Simulation summary

At the HSE06 ΔSCF on r2SCAN geometries level, Bi on Si's site next to C on Si's site in diamond cubic Si [Fd-3m] (charge +1, atom: Bi with 1 C at 2.40 Å and 3 Si at 2.66 Å, part of the defect) (remark: such values missed their lab check, which had only other elements; one k-point can split like atoms by about 0.3 eV; the frozen core may make Bi's shifts too large) shows a Bi 4f core-level shift with respect to Bi_Si in the +1 charge state of 0.29 eV.